First-principles data

formula	space group	case	functional	remark	result
hexagonal GaNiDy₃S₇	P6₃, hexagonal	-	r²SCAN and HSE06	-	high-frequency relative permittivity 6.59; ionic dielectric constant ε_ion 8.28; refraction index 2.57; birefringence δ 0.057; reflectance in the transparent region below the gap 0.193; α_el 37.7 Å³ per formula unit
orthorhombic CuLaBaO₃	Cmcm, orthorhombic	n-type conduction	r²SCAN + SOC	-	Seebeck coefficient α for a doping density of 1e+18/cm³ at 900 K -717 μV/K; Seebeck coefficient α for a doping density of 1e+19/cm³ at 900 K -519 μV/K; Seebeck coefficient α for a doping density of 1e+20/cm³ at 900 K -321 μV/K; Seebeck coefficient α for a doping density of 1e+21/cm³ at 900 K -125 μV/K
rhombohedral CrCuSe₂	R3m, rhombohedral	-	r2SCAN	-	theoretical nonpolar reference bandgap 0.74 eV
trigonal SnHgSe	P3m1, trigonal	n-type conduction	HSE06 + SOC	-	Seebeck coefficient α for a doping density of 1e+18/cm³ at 900 K -34 μV/K; Seebeck coefficient α for a doping density of 1e+19/cm³ at 900 K -36 μV/K; Seebeck coefficient α for a doping density of 1e+20/cm³ at 900 K -47 μV/K; Seebeck coefficient α for a doping density of 1e+21/cm³ at 900 K -82 μV/K
orthorhombic Cr₂PtO₆	Pnnm, orthorhombic	-	r²SCAN+U	-	Pt root mean square displacement (1D RMSD) at 0 K 0.025 Å; Cr root mean square displacement (1D RMSD) at 0 K 0.036 Å; O root mean square displacement (1D RMSD) at 0 K 0.051 Å
PtP2O7	P21/c	at 600 K	r2SCAN	-	median free path of the heat carriers 35 nm; median speed of heat-carrying phonons 3.2 km/s; median phonon lifetime (heat-carrying modes) 10 ps
monoclinic RuNiSrO₆	C2, monoclinic	-	r²SCAN+U	-	volume 12.9 Å³ per atom
tetragonal Bi₂Ba₅O₂	P4/mmm, tetragonal	-	r²SCAN+rVV10 and r²SCAN	-	orientationally averaged clamped-ion permittivity 8.39
rhombohedral WYN₃	R3c, rhombohedral	n-type conduction	HSE06 + SOC	-	Seebeck coefficient α for a doping density of 1e+18/cm³ at 600 K -678 μV/K; Seebeck coefficient α for a doping density of 1e+19/cm³ at 600 K -480 μV/K; Seebeck coefficient α for a doping density of 1e+20/cm³ at 600 K -284 μV/K; Seebeck coefficient α for a doping density of 1e+21/cm³ at 600 K -100 μV/K
monoclinic CuBaN	C2/c, monoclinic	hole transport	r²SCAN + SOC	The undoped crystal's own electrons and holes change the coefficient by 10 μV/K or more up to 10²⁰ per cm³ at 300 K, up to 10²⁰ at 600 K and up to 10²¹ at 900 K, and the second set's often at heavier doping and lower temperature too. Those values, of which some even have their sign reversed, hang on the gap, and on giving electrons and holes the same relaxation time. r2SCAN can close a real gap. HSE06 gives these bands a gap of 0.55 eV	Seebeck coefficient α for a doping density of 1e+18/cm³ at 900 K -75 μV/K; Seebeck coefficient α for a doping density of 1e+19/cm³ at 900 K -73 μV/K; Seebeck coefficient α for a doping density of 1e+20/cm³ at 900 K -41 μV/K; Seebeck coefficient α for a doping density of 1e+21/cm³ at 900 K 97 μV/K
monoclinic AgSr₂SbO₆	P2₁/c, monoclinic	evaluated at temperature T = 600 K	r2SCAN	-	upper cut-off frequency enclosing 50% of the integrated spectral thermal conductivity κ(ω) for 100 nm grains 65 1/cm; upper cut-off frequency enclosing 90% of the integrated spectral thermal conductivity κ(ω) for 100 nm grains 246 1/cm
CaBi2O4	C2/m	holes	HSE06 + SOC	-	Seebeck coefficient α for a doping density of 1e+18/cm³ at 300 K 700 μV/K; Seebeck coefficient α for a doping density of 1e+19/cm³ at 300 K 502 μV/K; Seebeck coefficient α for a doping density of 1e+20/cm³ at 300 K 305 μV/K; Seebeck coefficient α for a doping density of 1e+21/cm³ at 300 K 120 μV/K
rhombohedral ordered Sr₀.₃₇₅Ca₀.₆₂₅Te	R-3m, rhombohedral	-	r²SCAN+rVV10 and r²SCAN	-	dimensionless Fröhlich coupling strength for electrons 1.22; conduction-band polaron binding energy 31 meV; polaronic electron mass 0.46 m0; hole Fröhlich coupling constant 1.37; E_bind of the hole polaron 35 meV; polaron-renormalised hole mass 0.71 m0
monoclinic AlAgP₂Se₆	C2, monoclinic	-	r²SCAN+rVV10	-	average on-site harmonic force constant for silver 24 N/m; average on-site harmonic force constant for aluminum 107 N/m; average on-site harmonic force constant for phosphorus 286 N/m; average on-site harmonic force constant for selenium 122 N/m
monoclinic Cs₂H₆TeO₆Cl₂	P2₁/c, monoclinic	hole transport	HSE06 + SOC	The holes are so heavy that they may hop rather than move in bands, which the calculation assumes	Seebeck coefficient α for a doping density of 1e+18/cm³ at 900 K 841 μV/K; Seebeck coefficient α for a doping density of 1e+19/cm³ at 900 K 643 μV/K; Seebeck coefficient α for a doping density of 1e+20/cm³ at 900 K 444 μV/K; Seebeck coefficient α for a doping density of 1e+21/cm³ at 900 K 245 μV/K
orthorhombic Pt₃Ta₂S₈	Pbam, orthorhombic	n-type conduction	HSE06 + SOC	-	Seebeck coefficient α for a doping density of 1e+18/cm³ at 900 K -641 μV/K; Seebeck coefficient α for a doping density of 1e+19/cm³ at 900 K -458 μV/K; Seebeck coefficient α for a doping density of 1e+20/cm³ at 900 K -260 μV/K; Seebeck coefficient α for a doping density of 1e+21/cm³ at 900 K -69 μV/K